Simulation summary

| Compound | Symmetry | lab value | Theory | Remark | Result |
|---|---|---|---|---|---|
| tetragonal zirconium nickel indium antimonide (Zr<sub>2</sub>Ni<sub>2</sub>InSb) | I-42d | - | r2SCAN meta-GGA | - | Zr 4d electron count per atom (filled states) 3.1; occupied Zr 4d band center relative to the valence band maximum -1.89 eV; Ni 3d electron count per atom (filled states) 8.8; occupied Ni 3d band center relative to the valence band maximum -1.93 eV; In 5s electron count per atom (filled states) 1.2; occupied In 5s band center relative to the valence band maximum -5.75 eV |
| orthorhombic lithium scandium neptunium sulfide (LiScNpS<sub>4</sub>) | Imma | - | HSE06 hybrid DFT | - | computed E<sub>g</sub> 2.52 eV |
| hexagonal thallium lanthanum selenide (TlLaSe<sub>2</sub>) | P6<sub>3</sub>/mmc | - | r2SCAN+rVV10 | - | V/N 31.8 Å3/atom |
| monoclinic C<sub>3</sub>P<sub>3</sub>Sc<sub>2</sub>Ta<sub>4</sub> | C2/c | - | r2SCAN meta-GGA | - | density of states at the Fermi level 0.26 per eV per atom |
| Ca2LaS3 | P-3m1 | - | r2SCAN meta-GGA | metallic, and in good metals electrons carry most of the heat | K/G 1.58; longitudinal speed of sound 5.84 km s⁻¹; transverse wave speed c<sub>T</sub> 3.42 km s⁻¹; mean sound speed 3.80 km s⁻¹; Debye temperature θ<sub>D</sub> 392 K; minimum lattice thermal conductivity 0.85 W m⁻¹ K⁻¹ |
| rhombohedral ZrCr<sub>3</sub> intermetallic | R-3m | - | r2SCAN meta-GGA | - | shortest Cr–Cr bond length 2.44 Å; shortest Zr–Cr bond length 2.94 Å |
| DyGe2Pt2 | I4/mmm, No. 139 | - | r2SCAN meta-GGA | - | Ge 4p electron count per atom (filled states) 2.9; centroid of the occupied Ge 4p PDOS (E<sub>F</sub> = 0) -4.35 eV |
| orthorhombic CeIS | Pbca | density = 5.36 g/cm³ (α, X-ray density) | r2SCAN+rVV10 | - | distance to the convex hull 6 meV per atom; cohesive energy E<sub>c</sub> 5.04 eV per atom; calculated density 5.36 g/cc; ΔH<sub>f</sub> (incl. SOC) -2.075 eV per atom |
| rhombohedral calcium titanium telluride (CaTi<sub>4</sub>Te<sub>8</sub>) | R-3m | - | HSE06 hybrid DFT | - | highest Ti on-site moment magnitude within atom-centered spheres 0.78 μB |
| hexagonal ScZr<sub>6</sub>In intermetallic | P-6m2 | - | r2SCAN meta-GGA | - | B<sub>0</sub> 90 GPa |
| hexagonal Ga<sub>2</sub>H<sub>3</sub>O<sub>9</sub>P<sub>3</sub> | P6<sub>3</sub>/m | - | r2SCAN meta-GGA | - | distance to the convex hull 0.0 meV per atom; cohesive energy E<sub>c</sub> 4.69 eV per atom; calculated density 3.18 g/cc |
| triclinic FMnO<sub>3</sub>Ta | P-1 | - | r2SCAN+U shifted to the HSE06 gap | - | RI (λ = 589 nm, close to the ac-plane normal) 1.88; refractive index along the a axis at 589 nm 1.91; refractive index at 589 nm at 6° to the c axis 2.03 |